Calculated properties

outward diffusion of O at the Si/Ti-terminated TiSi(210) surface, axes b < c < a, the most weakly bound atom of an adsorbed layer of 10.3 O atoms/nm² (10 per cell), with the others left on the surface, from its most stable site 2.15 to 4.3 Å deep to that up to 2.15 Å deep by RPBE + harmonic transition-state theory on rescaled rev-vdW-DF2 geometries and vibrations (remark: not checked against measurements) → log10 of the rate coefficient in 1/s at 200 °C 5.8, log10 of the rate coefficient in 1/s at 300 °C 7.0, log10 of the rate coefficient in 1/s at 400 °C 7.9
inward diffusion of S at the Si/Ti-terminated C54-TiSi2(131) surface, axes a < b < c, 1.4 S atoms/nm², from its most stable site on the surface to that 2.15 to 4.3 Å deep by r2SCAN+rVV10 + harmonic transition-state theory on rescaled rev-vdW-DF2 geometries and vibrations (remark: not checked against measurements; rough, as the saddle is mainly a motion of other atoms; the saddle leads to a state with a displaced host atom) → log10 of the rate coefficient in 1/s at 200 °C -45.5, log10 of the rate coefficient in 1/s at 300 °C -35.3, log10 of the rate coefficient in 1/s at 400 °C -28.2